Computed values

| crystal | symmetry | case | functional | remark | result |
|---|---|---|---|---|---|
| CuBiOTe | P4/nmm | biaxially strained by -0.5% in the (001) plane | GGA-PBE | - | lattice strain perpendicular to the (001) planes 0.542 % |
| CoPd | R-3m | - | MEAM (force field) | - | volume per atom 13.2 Å³/atom |
| CoRhAl2 | P4/mmm | - | LDA | - | formation energy per atom -0.88 eV/atom |
| La3Pb | Pm-3m | - | PET-MAD-S 1.6 (machine-learned potential) | - | Hill shear modulus 10.60 GPa; E_Hill 29.43 GPa; elastic stiffness constant C11 52.26 GPa; elastic stiffness constant C12 39.36 GPa; elastic stiffness constant C44 14.79 GPa; ν_VRH 0.388 |
| ScCu2PS2 | I4/mmm | -1% uniaxial strain along [100] | PET-OMAD-S (machine-learned potential) | - | strain energy 0.541 meV atom⁻¹; applied uniaxial stress (σ > 0 for tension) -0.960 GPa |
| Ru3Co | Imm2 | uniaxially strained by +3% along [010] | PBE+rVV10L | - | density of states within about 0.2 eV of the Fermi energy 1.125 states/eV per atom; Fermi-surface average of v_F 3.812 10⁵ m/s; degree of spin polarisation around E_F 3.72 %; largest local magnetic moment (spin contribution) 0.683 Bohr magnetons |
| ScGaAl2O6 | R3 | - | MACE-MPA-0 (machine-learned potential) | - | lowest zone-center optical phonon frequency (negative if imaginary) 182.9 cm^-1 |
| Pb2CGe | R3m | at the lattice parameters of Sn2CGe | WC | - | density of states within about 0.2 eV of the Fermi energy 0.205 states/eV per atom; Fermi-surface average of v_F 5.625 10⁵ m/s |
| Mn6SiSnC2 | P4/mmm | +2.4% biaxial strain in the (001) plane | r²SCAN | - | magnetic moment per atom 1.58 μB/atom |
| Ba2LaTaS6 | Fm-3m | P = 4 GPa | GGA-PBEsol | - | lattice parameter along the a axis 10.07 angstrom; theoretical density 5.115 g/cm3; avg. NN distance r_NN 2.642 angstrom; average La-site bond length (6 nearest neighbors) 2.661 angstrom |
| CdHgSTe | P3m1 | under uniaxial strain of +1% in the [0001] direction, other dimensions fixed | SevenNet-0+D3(BJ) (machine-learned potential) | without LO-TO splitting | highest optical phonon frequency at Γ 243 cm^-1 |
| lithium aluminum disulfide (LiAlS2) | Pmmm | - | GGA-PBEsol | - | lattice parameter along the a axis 3.333 angstrom; lattice parameter b 3.813 angstrom; lattice parameter c 6.611 angstrom; theoretical density 1.938 g/cm3; avg. NN distance r_NN 2.367 angstrom |
| magnesium methanide (Mg2C) | Fm-3m | uniaxially strained by -1.2% along [001] | GW (G0W0@PBE) | - | calculated minimum vertical band gap 2.065 eV |
| CoAg2Cu | Ama2 | -2% uniaxial strain along [010] | SevenNet-l3i5 (machine-learned potential) | - | volume per atom 14.8 Å³/atom |
| Ba3Zr2TiO9 | P4/mmm | uniaxially strained by +0.5% along [110] | GGA-PBEsol | - | volume per atom 14.0 Å³/atom |
| ScAlN2 | P3m1 | biaxially strained by -3% in the (0001) plane | GGA-PBE | - | strain energy 18.28 meV atom⁻¹; avg. in-plane stress (+ = tension) -8.115 GPa |